{"formula": "amorphous InGaZnO4 with a low mass density of 4.75 g cm⁻³", "case": "O atom (bonded to 2 Ga and 1 Zn; 3.67 Å from the defect) at interstitial H (charge +1; as a hydroxyl; nearest metals Ga at 2.4 Å, In at 2.6 Å, Zn at 2.8 Å, Ga at 3.2 Å and Zn at 3.3 Å)", "xc": "r2SCAN", "remark": "such values missed their lab check; a learned potential made the glass", "¹⁷O QCC (C_Q) [MHz]": -5.09, "asymmetry ηQ of the quadrupole coupling tensor": 0.72}